First-principles data

At the DD-r²SCANH with spin-orbit coupling level, SnInAgSe4 [I-4, #82] shows a DD-r2SCANH minimum direct gap minus fundamental gap of 0.00 eV.

At the r²SCAN's bands fitted to HSE06's (with spin-orbit coupling) level, ordered Cd0.5Zn0.5Te [I-42d, #122] shows an Eg used (HSE06+SOC) of 1.50 eV.